Simulation summary

1. LuZrTi2P2 [I4mm]: MACE-MPA-0 (machine-learned potential) (remark: without LO-TO splitting) ω_max(Γ) 331 cm⁻¹
2. AuPdBa2P2 [P-6m2, No. 187], under 4 GPa: DFT (r2SCAN) (remark: without LO-TO splitting) ω_max(Γ) 275 cm⁻¹
3. MoAg3 [Pmmm]: SG4 (remark: without LO-TO splitting) ω_max(Γ) 208 cm⁻¹
4. HfBa2S4 [I4/mmm, No. 139], -0.75% equibiaxial strain in (001): DFT (r2SCAN) (remark: without LO-TO splitting) ω_max(Γ) 375 cm⁻¹
5. Al3Pt2 [I4/mmm, No. 139], lattice fixed to that of Ru2Al3: PET-MAD-S 1.6 (machine-learned potential) (remark: without LO-TO splitting) ω_max(Γ) 389 cm⁻¹
6. IrAgS2 [P-3m1, No. 164]: HISS (remark: without LO-TO splitting) ω_max(Γ) 351 cm⁻¹
7. InAgCl4 [I-4, No. 82], under 6 GPa: DFT (PBEsol) (remark: without LO-TO splitting) ω_max(Γ) 332 cm⁻¹
8. AlLuCO [R-3m, No. 166]: SevenNet-l3i5+D3(BJ) (machine-learned potential) (remark: without LO-TO splitting) ω_max(Γ) 730 cm⁻¹
9. cobalt digermanide [Cmce, No. 64], ε_biax = +3% in the (100) plane, all other strains zero: PET-MAD-S 1.6 (machine-learned potential) (remark: without LO-TO splitting) ω_max(Γ) 245 cm⁻¹
10. Sn5Si7 [Cm, No. 8], under 3 GPa: DFT (PBEsol) (remark: without LO-TO splitting) ω_max(Γ) 495 cm⁻¹
11. HfCo2Cu [P4/mmm]: DFT (LDA) (remark: without LO-TO splitting) ω_max(Γ) 256 cm⁻¹
12. IrNbSi2 [Pmc2_1, No. 26]: PET-OMat-S (machine-learned potential) (remark: without LO-TO splitting) ω_max(Γ) 468 cm⁻¹